Simulation summary

Crystal  Space group  System  Functional  Result
Mg2Sc2Ti  I4/mmm  under +1.5% shear between [001] and [110]  PBEsol+DMFT  largest long-lived d-shell local moment in the paramagnetic state 0.247 μ_B; maximum equal-time d-shell moment 1.708 μ_B; m*/m_band 1.106
TiPtSi2  Pmmm  ε_[010] = -2%, uniaxial  LAK  mean density of states in a window of roughly ±0.2 eV centred on EF 0.525 states/eV per atom; Fermi-surface average of vF 5.136 10⁵ m/s; strain energy 0.754 meV per atom; uniaxial stress σ (positive in tension) -0.953 GPa
MnAu5Sb  P4/mmm  -  MACE-MPA-0 (machine-learned potential)  G_VRH 16.87 GPa; E_Hill 47.52 GPa; second-order elastic constant C11 101.8 GPa; second-order elastic constant C12 72.69 GPa; second-order elastic constant C13 80.30 GPa; second-order elastic constant C33 113.8 GPa
V2WO8  P1  -  DFT-HSE06  strong-absorption onset (α = 10 μm⁻¹) 4.269 eV; 589 nm reflectivity 17.82 %; n at 589 nm 2.461; imaginary refractive index (589 nm) 0.000; n at 193 nm 2.051; imaginary refractive index (193 nm) 1.721